Simulation summary

Q: What does RPBE give for a lone Ru adatom on an Pt-doped Ru(0001) surface (1/4 of top-layer sites substituted) (remark: not checked against measurements; the added element's arrangement is assumed)?
A: The hopping diffusion barrier in the easiest direction is 1.003 eV.

Q: What does r²SCAN+rVV10 give for Au/Cu(111) (single adatom) (remark: this method missed its lab check on barriers)?
A: The hopping diffusion barrier in the easiest direction is 0.063 eV.

Task: estimate the r²SCAN+rVV10 result for an isolated Ru adatom on Mo(110) whose top layer contains In at a fraction of 1/4 (remark: not checked against measurements; the added element's arrangement is assumed).
Answer: hopping diffusion barrier in the easiest direction 1.556 eV and barrier for exchange with a surface atom 1.909 eV

Task: estimate the GGA-PBEsol result for a single Ir adatom on a bilayer of Ru adopting the in-plane lattice of Ir(111) (remark: not checked against measurements; the added element's arrangement is assumed).
Answer: hopping diffusion barrier in the easiest direction 0.631 eV

Task: estimate the r²SCAN+rVV10 result for a lone ruthenium atom on cobalt (0001) carrying 25% of a monolayer of nitrogen (remark: not checked against measurements; the added element's arrangement is assumed).
Answer: hopping diffusion barrier in the easiest direction 1.003 eV

Task: estimate the GGA-PBEsol result for a lone W adatom on an Pt-doped W(110) surface (1/4 of top-layer sites substituted) (remark: not checked against measurements; the added element's arrangement is assumed).
Answer: hopping diffusion barrier in the easiest direction 1.445 eV and barrier for exchange with a surface atom 1.160 eV

Q: What does r²SCAN+rVV10 give for a single Ru adatom on Ta(100) (remark: this method missed its lab check on barriers)?
A: The hopping diffusion barrier in the easiest direction is 1.869 eV and the barrier for exchange with a surface atom is 2.304 eV.

Task: estimate the GGA-PBEsol result for a single Cu adatom on Rh(110) (remark: the same calculation in r2SCAN+rVV10 missed its lab check on barriers).
Answer: hopping diffusion barrier in the easiest direction 0.536 eV, hopping diffusion barrier in the second easiest direction 1.309 eV and barrier for exchange with a surface atom 1.079 eV